1. C4H4Cl2HgN2O (space group P21/c), at 4.5 GPa: HSE06+D3 calculated band gap 3.68 eV
2. IrFeO4 (space group I4_1md): HSE formation energy -0.96 eV/atom
3. ScNi4Li (space group F-43m): GGA-PBEsol formation energy -0.34 eV/atom
4. β-chromium phosphate (space group Cmcm), FM state: WC calculated band gap 0.75 eV
5. Sc2FeC2 (space group C2/m): GGA-PBEsol net magnetic moment 0.10 μB/atom
6. MgGa2HfO6 (space group R3), +3% uniaxial strain along [0001]: r²SCAN energy relative to the unstrained cell 6.971 meV/atom, uniaxial stress, positive in tension 7.188 GPa
7. CdAg2S2 (space group P2_1/c): HSE calculated band gap 1.18 eV
8. Sr3ZnTaNbO9 (space group P3m1): HSE lattice constant a 5.669 Å, lattice constant c 6.981 Å, density 6.375 g/cm³, mean distance to the nearest neighbour 2.124 Å
9. InNiPd2 (space group P4/mmm), keeping the Pd2AuIn lattice: r²SCAN density of states within about 0.2 eV of the Fermi level 0.775 states/eV per atom, mean Fermi velocity 2.959 10⁵ m/s, spin polarisation near the Fermi level -72.41 %, elastic constant C33 128.1 GPa, elastic constant C44 40.73 GPa, largest spin moment on one atom 0.740 μB
10. Sn2Cu3Ni6Pd (space group P-3m1): GGA-PBEsol formation energy -0.10 eV/atom
11. Ti3N (space group P6322): WC calculated band gap 0.00 eV
12. NiTaTiGe5 (space group P4/mmm): r²SCAN volume 15.6 Å³/atom